formula  space group  theory  bulk elastic modulus [GPa]
orthorhombic Ca4H2F2BrCl3  Fmm2, No. 42  HSE06+D3(BJ)  50
rhombohedral Pt3NiO8  R-3m, No. 166  rVV10  82
orthorhombic SrCaSe3S  Aem2, No. 39  r2SCAN meta-GGA  50
tetragonal ScGeNbO6  P4_2nm, No. 102  MACE-MPA-0 (machine-learned potential)  179
trigonal BeCdHgS3  P3m1, No. 156  MACE-MPA-0 (machine-learned potential)  58
tetragonal Ir4Al  I4/m, No. 87  SevenNet-l3i5 (machine-learned potential)  322
rhombohedral AgBC4PN3  R3m, No. 160  HSE06 hybrid DFT  31
trigonal Na4SeS3  P3m1, No. 156  DFT (PBEsol)  27